First-principles data

bare monoclinic HfO2(-111), F atom (in C4F5; bonded to C, and to Hf of the surface) of reacted hexafluorobutadiene (split into C4F5 (on Hf and O) and F (on Hf)), coverage 0.76 per nm² by HSE06 ΔSCF on r²SCAN+rVV10 geometries (remark: not checked against measurements; other products may be lower) -> F 1s core-level shift relative to F bonded to C in gas-phase C<sub>4</sub>F<sub>6</sub> (heavy-atom neighbor at 1.35 Å) -0.79 eV
dried a-SiO<sub>2</sub> with strained, exposed Si atoms and 1.4 free OH groups per nm², F atom (bonded to Si of the surface) of reacted SiF4 (split into F3Si (on O) and F (on Si)), coverage 0.69 × 10¹⁴ cm⁻² by r²SCAN ΔSCF on r²SCAN+rVV10 geometries (remark: not checked against measurements; one small patch, and a learned potential made the glass; the surface is metastable, as it has a lower form; other products may be lower) -> F 1s core-level shift (CLS) from the line of F bound to Si in gas-phase SiF<sub>4</sub> -1.81 eV, initial-state contribution to the F 1s core-level shift relative to F bonded to Si in gas-phase SiF<sub>4</sub> -0.60 eV, F 1s core-level shift minus its initial-state part, relative to F bonded to Si in gas-phase SiF<sub>4</sub> -1.21 eV